An In atom (with a share of the trapped electrons; neighbours O at 2.17, 2.24, 2.26, 2.26 and 2.49 Å; nearest metal In at 2.95 Å; 4.81 Å from the defect) at an O vacancy holding one H (charge -1; as H on metal; the missing O was bonded to 2 In and 1 Ga; nearest metals Ga at 1.6 Å, In at 2.1 Å, In at 2.7 Å, Ga at 3.5 Å and Ga at 3.6 Å) in InGaZnO4 quenched into the amorphous state at 270 K ps⁻¹ was studied in LAK on r2SCAN geometries (remark: such values missed their lab check, which had only other elements; a learned potential made the glass; it may ionize in a larger cell; metals trap two of the electrons, and in HSE06 such forms are almost never as stable as charge +1), where its ¹¹⁵In quadrupolar coupling constant C_Q equals 97 MHz and its asymmetry parameter of the nuclear quadrupole interaction equals 0.48.